When MgZn₃W₄O₁₆ (C2) is calculated with HSE06, the mean bond length at the Zn site for 6-fold coordination is 2.123 Å and the mean bond length at the Mg site for 6-fold coordination is 2.104 Å. When Mg₃ZnGe₂Si₂O₁₂ (P1) is calculated with r2SCAN, the mean bond length at the Zn site for 6-fold coordination is 2.106 Å.